Calculated properties

Compound	Space group	System	Functional	Remark	Result
Ta3TiC4	Pm-3m	-	r2SCAN	doubtful	mean density of states in a window of roughly ±0.4 eV centred on E_F 0.322 states/eV per atom
TiW2CN2	P-6m2	molybdenum replacing tungsten, 1/8 substitution	r²SCAN+rVV10	-	mean density of states in a window of roughly ±0.4 eV centred on E_F 0.233 states/eV per atom
Re3WS4Se4	P-6m2	-	optB88-vdW	-	mean density of states in a window of roughly ±0.4 eV centred on E_F 0.578 states/eV per atom; highest spin moment of any atom 0.001 Bohr magnetons
TaSiC2	P63mc	-	LDA	-	mean density of states in a window of roughly ±0.4 eV centred on E_F 0.358 states/eV per atom
FeCoNi2B4	Pm	manganese replacing iron, 1/4 substitution	RPBE	-	mean density of states in a window of roughly ±0.4 eV centred on E_F 0.411 states/eV per atom
Y3Au4	R-3	-	PBEsol	-	mean density of states in a window of roughly ±0.4 eV centred on E_F 0.610 states/eV per atom
Fe2Co2PtNi	P4mm	neutral nickel-site vacancy, 24-atom supercell	PBE	-	mean density of states in a window of roughly ±0.4 eV centred on E_F 0.844 states/eV per atom; spin polarisation of the electronic states near the Fermi level -53.55 %; M_tot per cell 39.78 Bohr magnetons; highest spin moment of any atom 2.872 Bohr magnetons
TiN	-	sulfur replacing nitrogen, 1/16 substitution	PBEsol	-	mean density of states in a window of roughly ±0.4 eV centred on E_F 0.402 states/eV per atom
Ti2HfCN2	Imm2	neutral Ti-on-Hf antisite, 30-atom cell	r2SCAN	-	mean density of states in a window of roughly ±0.4 eV centred on E_F 0.345 states/eV per atom
PtNiSi2	Pmc21	-	AM05	-	mean density of states in a window of roughly ±0.4 eV centred on E_F 0.266 states/eV per atom
Au8Pd4InBi3	I4/mmm	-	PBEsol	-	mean density of states in a window of roughly ±0.4 eV centred on E_F 0.409 states/eV per atom; enthalpy of mixing ΔH_mix from the P4/mmm end members Au2PdIn and Au2PdBi 10.19 meV/atom
ordered Ba0.5Sr0.5NbO3	Fm-3m	-	PBE	-	mean density of states in a window of roughly ±0.4 eV centred on E_F 0.258 states/eV per atom
NiCu3Al4	P4/mmm	-	revTPSS	-	mean density of states in a window of roughly ±0.4 eV centred on E_F 0.237 states/eV per atom
Li3TlTe3	Pm-3m	neutral thallium-site vacancy, 28-atom supercell	LDA	-	mean density of states in a window of roughly ±0.4 eV centred on E_F 0.479 states/eV per atom
Nb6AlSiC4	P-6m2	neutral aluminum-site vacancy, 48-atom supercell	r2SCAN	-	mean density of states in a window of roughly ±0.4 eV centred on E_F 0.377 states/eV per atom
Be5Sc	P6/mmm	neutral beryllium-site vacancy (6-fold site), 36-atom supercell	r2SCAN	-	mean density of states in a window of roughly ±0.4 eV centred on E_F 0.288 states/eV per atom